{"formula": "wurtzite Al0.67Sc0.33N containing 16.7 at.% lanthanum relative to total cations", "case": "(0001) film with ε_xx = ε_yy = +3% in the film plane, one Al24Sc16La8N48 SQS supercell, all dipoles reversed together via the layered hexagonal structure", "xc": "GGA-PBEsol", "remark": "the same calculation in r2SCAN+rVV10 missed its lab check; real films switch at far lower fields", "intrinsic coercive field from the path's steepest slope (forward) [MV/cm]": 13.1, "intrinsic coercive field from the path's steepest slope (backward) [MV/cm]": 13.2}
{"formula": "zinc-blende GaAs", "sg": "F-43m", "case": "Ti on Ga's site, charge +1, no free-carrier scattering", "xc": "HSE06 (partly with r2SCAN force constants) + T-matrix and Boltzmann transport", "remark": "the same calculation in r2SCAN missed its lab check on dopants that give free carriers; the defect's scattering is probably a little low; from a small supercell, whose images affect the defect strongly", "threshold defect concentration (lowering the lattice thermal conductivity at 300 K by 10%) [cm⁻³]": 1.5e+19, "threshold defect concentration (lowering the lattice thermal conductivity at 300 K by 50%) [cm⁻³]": 2.1e+20}
{"formula": "single N-for-O substitution in a low-density model of amorphous InGaZnO4 at 5.53 g/cm³", "case": "in place of O that had bonds to Zn (1.82 Å), Ga (1.90 Å) and In (2.21 and 2.49 Å), n-type limit (E_F at CBM), ½N2 and ½O2 reservoirs", "xc": "r²SCAN", "remark": "a learned potential made the glass; not checked against measurements, and a related check on crystals missed; one site in one model; the holes would rather be in the valence band", "formation energy (charge +1) [eV]": 6.18}
{"formula": "monoclinic HfO2", "sg": "P21/c", "case": "Au on Hf's site, net spin 0 μB at charge -1 and 1 μB at charge -2", "xc": "r²SCAN", "mass-weighted displacement ΔQ between the charge states (-1/-2) [amu^½ Å]": 2.33, "largest displacement of an atom between the charge states (-1/-2) [Å]": 0.16}
{"formula": "a-InGaZnO (In:Ga:Zn = 3:1:2)", "case": "O atom (bonded to 3 In; to 4 In without the defect; 3.62 Å from the defect) at an O vacancy (charge 0; the missing O was bonded to 3 In; nearest metals In at 1.8 Å, In at 1.8 Å, In at 2.1 Å, Ga at 3.6 Å and Zn at 3.7 Å)", "xc": "r²SCAN", "remark": "such values missed their lab check; a learned potential made the glass", "quadrupole coupling C_Q of ¹⁷O [MHz]": 3.06, "field-gradient asymmetry η": 0.89}
{"formula": "Cu/Cu(111), single adatom at a B-type step with alternating Cu and Al edge atoms", "xc": "GGA-PBEsol", "remark": "the added element's arrangement is assumed", "energy at the step's foot relative to the terrace [eV]": -0.689}
{"formula": "intermediate in the aqueous oxidation of the Ga-Sb bond of GaCl2(H2O)-SbH2 (a cluster model of GaSb) by H2O2", "case": "3 further explicit waters, etchant at 1 mol/L, multistep oxidation; at this point: with the bond whole and no new group other than water on the metal after the oxidant has split", "xc": "ωB97M-V/SMD//B3LYP-D4", "Ga-Sb Wiberg bond order (bond to the leaving group)": 0.69, "intrinsic atomic orbital charge on the central Ga [e]": 0.80, "intrinsic atomic orbital charge on the leaving Sb [e]": 1.13}
{"formula": "WCl6 adsorbed on bare α-Al2O3(0001)", "case": "coverage 0.73 per nm², intact", "xc": "ωB97M-V//r2SCAN+rVV10", "remark": "not checked against measurements; at best metastable, as a reacted form is lower in r2SCAN+rVV10", "adsorption energy (negative if bound) [eV]": -0.97}
{"formula": "4H-SiC", "case": "point defect V_Si, 4H polytype, charge -2, spin 1, on the quasi-cubic site of Si, about Cs symmetry, nucleus: Si with 4 C at 1.82 to 1.90 Å, 3.69 Å from the atom with the most spin, mean of 2 alike", "xc": "r2SCAN on HSE06 geometries", "remark": "not fully relaxed", "net spin on the atom (in its Voronoi cell) [electrons]": 0.005}
{"formula": "amorphous Si3N4 with 4.3 NH2 and 4.3 NH per nm²", "case": "tricarbonyl(trimethylenemethane)ruthenium adsorbed on a full inhibitor layer of 1,2,4-triazole (bound by triazole + NH2* → C2H2N3* + NH3; 3.4 per nm²), less one molecule per cell,, 1.16 nm² cell", "xc": "HSE06-D3(BJ)//r2SCAN+rVV10", "remark": "not checked against measurements; one patch of a glass that a learned potential made; the slab has a lower form", "molecular adsorption energy (negative if bound) [eV]": -0.80}
{"formula": "a free-standing (001) film of 12 cation layers cut from polar orthorhombic (Pca21) Hf0.5Zr0.5O2", "case": "polar axis c, Hf and Zr in alternate planes, bare, faces named by its polarization as cut", "xc": "LDA on r2SCAN+rVV10 geometries", "remark": "not checked against measurements; the film left that phase as it relaxed, and what it became depends on the search", "excess energy per surface area (mean of both faces, relative to the crystal) [J/m²]": 2.072, "energy relative to the bulk monoclinic (P21/c) phase [meV per cation]": 328.8, "vacuum level at the polarization's positive face minus that at its negative face [eV]": -0.01}
{"formula": "zincblende InAs", "sg": "F-43m", "case": "point defect Ta_i, best-case growth conditions for incorporation, μ_Ta = -0.6 eV with the elemental standard state as zero", "xc": "r2SCAN+rVV10 with HSE06 band edges", "remark": "a lower state may be missing; the defect may not keep this charge in a larger cell; an unsure finite-size correction; not checked against measurements", "formation energy with Fermi level at valence band top (charge +5) [eV]": 3.13}